First-principles data

harmonic transition-state theory on rev-vdW-DF2 predicts that the reaction Ti(CH3)2Cp2* → Ti(cyclo[CCHCHCHCH])(CH3)2(Cp)* + H* on Si/Ti-terminated Ti5Si3(0001) (remark: this method missed its lab check on barriers; the program warned about an electronic state; an adsorbate's ring lies on the surface, and has nearly left its metal; the barrier may be too low, as DFT didn't follow the whole path) has a log10 of the backward rate constant in s⁻¹ (300 °C, per site at unit coverages) of -4.8.
harmonic transition-state theory on optB88-vdW//rev-vdW-DF2 gives the reaction SiCl3N(C(CH3)(NCH(CH3)2))(CH(CH3)2)* → iPr-amd* + SiCl3* on Ni/Si-terminated NiSi(010) (axes b < a < c) (iPr-amd: N,N'-diisopropylacetamidinate) (remark: the same calculation in rev-vdW-DF2 missed its lab check on barriers; the path may rise further; only an estimate, as no saddle converged) a log10 of the backward rate constant in s⁻¹ (300 °C, per site at unit coverages) of -9.9 and a log10 of the reaction probability per collision from the gas (300 °C) of -4.0.